Q: What does r2SCAN-L give for a (001)-oriented MgRhZn surface (I4/mmm) (d_slab = 6.8 Å) (remark: doubtful)?
A: The DOS near EF (about ±0.2 eV) is 0.317 states/eV per atom.

Task: estimate the HSE06+D3(BJ) result for TaW2S6 (Cm).
Answer: DOS near EF (about ±0.2 eV) 0.226 states/eV per atom

Q: What does r2SCAN+SOC give for the (001) surface of V11Ir (Immm) (18.7 Å film)?
A: The DOS near EF (about ±0.2 eV) is 1.161 states/eV per atom.

Q: What does HSE06 hybrid DFT give for a (001)-oriented AgCu4 surface (C2/m) (d_slab = 8.2 Å) (remark: doubtful)?
A: The DOS near EF (about ±0.2 eV) is 0.283 states/eV per atom.

Task: estimate the GGA-PBEsol result for a (001)-oriented NbPtSi surface (Pnma) (d_slab = 14.7 Å).
Answer: DOS near EF (about ±0.2 eV) 0.663 states/eV per atom

Q: What does GGA-PBEsol give for the (101) surface of Cu2PSe4 (I-42m) (9.7 Å film)?
A: The DOS near EF (about ±0.2 eV) is 0.712 states/eV per atom.

Task: estimate the WC result for a (110)-oriented LuAu4 surface (I4/m) (d_slab = 14.1 Å).
Answer: DOS near EF (about ±0.2 eV) 0.356 states/eV per atom

Task: estimate the MS-PBEl result for the (110) surface of Sr3Mg2 (P4/mmm) (11.8 Å film).
Answer: DOS near EF (about ±0.2 eV) 1.048 states/eV per atom

Task: estimate the GGA-PBEsol result for Hf3Si (Pm-3m).
Answer: DOS near EF (about ±0.2 eV) 0.900 states/eV per atom and average vF 3.757 10⁵ m/s

Task: estimate the HSE06+D3(BJ) result for a 2D slab of NbAsSe5 (P2_1/m) (1 layer thick).
Answer: DOS near EF (about ±0.2 eV) 0.314 states/eV per atom

Task: estimate the LDA+SOC result for a (100)-oriented film of Ir8Rh (parent-cubic {110} orientation, thickness of about 8 Å, with replacement of the outermost iridium by cobalt).
Answer: DOS near EF (about ±0.2 eV) 1.496 states/eV per atom, maximum local spin moment 1.751 Bohr magnetons and largest single-atom μ_orb (magnitude) 0.106 Bohr magnetons

Task: estimate the HSE06 hybrid DFT result for the (100) surface of ZnAl (P4/nmm) (4.2 Å film).
Answer: DOS near EF (about ±0.2 eV) 0.404 states/eV per atom

Task: estimate the HSE06 hybrid DFT result for LaCo2 (P6/mmm) (remark: doubtful: the cells may be in different spin or electronic states, so their differences needn't come from the stated change).
Answer: DOS near EF (about ±0.2 eV) 0.461 states/eV per atom, spin polarisation in the vicinity of the Fermi level -22.43 % and maximum local spin moment 1.839 Bohr magnetons

Q: What does GGA-PBEsol give for a (110)-oriented MgYPt2 surface (P4/mmm) (d_slab = 9.8 Å)?
A: The DOS near EF (about ±0.2 eV) is 0.361 states/eV per atom.

Task: estimate the r2SCAN+SOC result for a (001)-oriented Pt8PdAl2 surface (C2/m) (d_slab = 17.8 Å).
Answer: DOS near EF (about ±0.2 eV) 0.746 states/eV per atom

Task: estimate the SG4 result for RhCu3Al6 (P3m1).
Answer: DOS near EF (about ±0.2 eV) 0.187 states/eV per atom

Task: estimate the HISS result for a (010)-oriented Pt5NiGe3 surface (Amm2) (d_slab = 11.5 Å).
Answer: DOS near EF (about ±0.2 eV) 0.199 states/eV per atom

Q: What does r2SCAN+D3(BJ)-ATM give for a (001)-oriented Ti6CN2 surface (P4_2/mnm) (d_slab = 9.1 Å)?
A: The DOS near EF (about ±0.2 eV) is 0.798 states/eV per atom.

Task: estimate the GGA-PBEsol result for a (10-10) film of Pd2Te3 (about 11 Å thick, with S for the outermost Te).
Answer: DOS near EF (about ±0.2 eV) 0.463 states/eV per atom

Task: estimate the r2SCAN+rVV10 result for a (110)-oriented HfPdZn2 surface (F-43m) (d_slab = 8.9 Å).
Answer: DOS near EF (about ±0.2 eV) 0.604 states/eV per atom

Q: What does r2SCAN+D3(BJ)-ATM give for a (11-20)-oriented ordered Hf0.5Zr0.5Cu3 surface (R-3) (d_slab = 7.4 Å)?
A: The DOS near EF (about ±0.2 eV) is 0.477 states/eV per atom.

Task: estimate the r2SCAN meta-GGA result for a (101)-oriented CsRu2As2 surface (I4/mmm) (d_slab = 15.5 Å).
Answer: DOS near EF (about ±0.2 eV) 0.653 states/eV per atom

Task: estimate the GGA-PBEsol result for the (100) surface of ErIr2Si2 (I4/mmm) (4.0 Å film) (remark: doubtful).
Answer: DOS near EF (about ±0.2 eV) 1.831 states/eV per atom

Task: estimate the r2SCAN meta-GGA result for a (010)-oriented IrIn3 surface (Pnma) (d_slab = 4.2 Å).
Answer: DOS near EF (about ±0.2 eV) 0.720 states/eV per atom